First-principles data

formula & space group & system & theory & density of states within about 0.2 eV of the Fermi energy [states/eV per atom] \\
\hline
InFeO3 & R3c & no spin & PBE+U & 0.759 \\
Al2 Bi1 Ni6 Sb1 & Pmm2 & at the lattice parameters of Ni6In2BiSb & PBEsol & 0.623 \\